hybrid DFT (HSE06) gives a C3≡Si• dangling bond near the SiO2/4H-SiC polar-face interfaces, model 3 (0.7 Å into the 4H-SiC from interface 1, the Si face, (0001), of 4H-SiC against SiO2, Fermi level at the VBM of 4H-SiC, against H2 molecules) (remark: one site in one model; not checked against measurements) a formation energy in charge state +1, referenced to the H-passivated site of 0.06 eV, a formation energy in charge state 0, referenced to the H-passivated site of 1.61 eV and a formation energy in charge state -1, referenced to the H-passivated site of 4.44 eV. hybrid DFT (HSE06) predicts that a •N=Si2 center near the Si3N4 interface with polar GaN surfaces (3.3 Å into the amorphous Si3N4 from interface 1, the Ga face, (0001), of GaN against Si3N4, Fermi level at the VBM of GaN, against H2 molecules) (remark: one site in one model; not checked against measurements) has a formation energy in charge state +1, referenced to the H-passivated site of 2.37 eV and a formation energy in charge state 0, referenced to the H-passivated site of 2.52 eV. DFT (r2SCAN) predicts that a Si dangling bond (backed by three N) near the interface of Si3N4 on the polar faces of Al0.25Ga0.75N (5.1 Å into the amorphous Si3N4 from interface 2, the N face, (000-1), of Al0.25Ga0.75N against Si3N4, Fermi level at the VBM of Al0.25Ga0.75N, against H2 molecules) (remark: one site in one model; not checked against measurements) has a formation energy in charge state +1, referenced to the H-passivated site of 0.47 eV, a formation energy in charge state 0, referenced to the H-passivated site of 1.69 eV and a formation energy in charge state -1, referenced to the H-passivated site of 4.34 eV. DFT (r2SCAN) gives a near-interface Si dangling bond with three Si neighbours in HfO2/SiO2/Si(001) (0.6 Å into the Si from interface 1, the upper (001) face of Si against SiO2, Fermi level at the VBM of Si, against H2 molecules) (remark: one site in one model; not checked against measurements) a formation energy in charge state +1, referenced to the H-passivated site of 1.27 eV, a formation energy in charge state 0, referenced to the H-passivated site of 1.12 eV and a formation energy in charge state -1, referenced to the H-passivated site of 1.69 eV. DFT (r2SCAN) predicts that a Si dangling bond (backed by three Si, a centre of the Pb family) near the interface of nitrided SiO2 on Si(110) (0.8 Å into the Si from interface 1, Fermi level at the VBM of Si, against H2 molecules) (remark: one site in one model; not checked against measurements) has a formation energy in charge state +1, referenced to the H-passivated site of 1.20 eV, a formation energy in charge state 0, referenced to the H-passivated site of 1.09 eV and a formation energy in charge state -1, referenced to the H-passivated site of 1.79 eV. DFT (r2SCAN) predicts that an unsaturated bond on a Ga atom bonded to three As atoms, close to the interface of Al2O3 on In0.5Ga0.5As(110) (0.8 Å into the In0.5Ga0.5As from interface 2, the lower (110) face of In0.5Ga0.5As against Al2O3, Fermi level at the VBM of In0.5Ga0.5As, against H2 molecules) (remark: one site in one model; not checked against measurements) has a formation energy in charge state +1, referenced to the H-passivated site of -0.16 eV, a formation energy in charge state 0, referenced to the H-passivated site of 0.75 eV and a formation energy in charge state -1, referenced to the H-passivated site of 1.74 eV. DFT (r2SCAN) predicts that an O dangling bond (backed by one Si) near the interface of SiO2 on Si0.75Ge0.25(110) strained to Si (5.8 Å into the amorphous SiO2 from interface 1, Fermi level at the VBM of Si0.75Ge0.25, against H2 molecules) (remark: one site in one model; not checked against measurements) has a formation energy in charge state -1, referenced to the H-passivated site of 2.16 eV. hybrid DFT (HSE06) predicts that a •N≡Ga3 center near the interface of HfO2 on GaN(0001) (interface 2: N-face GaN(000-1)/HfO2, depth into GaN: 1.3 Å, Fermi level: GaN VBM, reference: H2 molecule) (remark: one site in one model; the defect moves or rebonds away from this site; not checked against measurements) has a formation energy in charge state +1, referenced to the H-passivated site of 0.87 eV. DFT (r2SCAN) predicts that a Ge3≡Ge• dangling bond near the GeO2/Ge(111) interface (1.0 Å into the Ge from interface 1, EF at the Ge VBM (p-type limit), against H2 molecules) (remark: one site in one model; not checked against measurements) has a formation energy in charge state +1, referenced to the H-passivated site of 1.17 eV, a formation energy in charge state 0, referenced to the H-passivated site of 0.74 eV and a formation energy in charge state -1, referenced to the H-passivated site of 0.68 eV.